Simulation summary

DD-r²SCANH gives K3VO4 in P213 a smallest vertical gap relative to the band gap E<sub>g</sub>, both from DD-r2SCANH of 0.00 eV.

DD-r²SCANH with spin-orbit coupling gives Li4Sc3Zr7Ir8Cu3Sn6Sb4 in Cm a smallest vertical gap relative to the band gap E<sub>g</sub>, both from DD-r2SCANH of 0.03 eV.

DD-r²SCANH with spin-orbit coupling gives Zr<sub>3</sub>Ti<sub>6</sub>SbO<sub>20</sub> in P1, No. 1 a smallest vertical gap relative to the band gap E<sub>g</sub>, both from DD-r2SCANH of 0.30 eV.

DD-r²SCANH with spin-orbit coupling gives OsIrSiP7 in Pc a smallest vertical gap relative to the band gap E<sub>g</sub>, both from DD-r2SCANH of 0.07 eV.

DD-r²SCANH with spin-orbit coupling predicts that BaAgCuGeS<sub>4</sub> in I-4, No. 82 has a smallest vertical gap relative to the band gap E<sub>g</sub>, both from DD-r2SCANH of 0.28 eV.

DD-r²SCANH gives Mg<sub>2</sub>TiO<sub>4</sub> in P4<sub>1</sub>22, No. 91 a smallest vertical gap relative to the band gap E<sub>g</sub>, both from DD-r2SCANH of 0.00 eV.

DD-r²SCANH with spin-orbit coupling gives ordered Li<sub>2</sub>Hf<sub>0.5</sub>Ti<sub>0.5</sub>O<sub>3</sub> in C2/c, No. 15 a smallest vertical gap relative to the band gap E<sub>g</sub>, both from DD-r2SCANH of 0.21 eV.

DD-r²SCANH with spin-orbit coupling predicts that LiYMgB<sub>2</sub>N<sub>4</sub> in P2/m, No. 10 has a smallest vertical gap relative to the band gap E<sub>g</sub>, both from DD-r2SCANH of 0.00 eV.